DFT results

At the hybrid DFT (HSE06) level, B4NPAs2 (space group Pm) shows a formation energy of -0.09 eV/atom.